DFT results

Q: What does r²SCAN+rVV10 give for the etch step (*C)3Si(OH) + H2O(g) + H2O(g) → (*C)2Si(OH)2 + *CH + H2O(g) (H2O breaking the Si-C back bond, with a second H2O as the proton's relay) on 4H-SiC(0001), with one OH on each top Si atom (0.98 nm² cell) (remark: on the hexagonally stacked one of this polytype's two terraces; the saddle covers only a later part of the step)?
A: The lower limit for the imaginary reaction-coordinate frequency of the activated complex is 666 cm⁻¹.